Calculated properties

r2SCAN+rVV10//rev-vdW-DF2 predicts that CH3CH2OH adsorbate on Rh(111) with a preadsorbed Me-amd density of 2.5 nm⁻² (1.57 nm² cell, Me-amd: N,N'-dimethylacetamidinate) (remark: the same calculation in rev-vdW-DF2 missed its lab check on clean surfaces; the slab's lower magnetic state isn't used) has an adsorption energy (negative if bound) of -0.94 eV.
rev-vdW-DF2 predicts that Cl* on Ir(111) with 3.9 pre-adsorbed N* per nm² (simulation cell of 1.03 nm² in the surface plane) (remark: this method missed its lab check on clean surfaces) has an adsorption energy (negative if bound) of -2.87 eV and a change in adsorption energy from the clean surface (positive if weaker) of 0.35 eV.